First-principles data

We ran rVV10 on La4AsPCl4 in C2/m and found that its volume is 29.3 Å³/atom.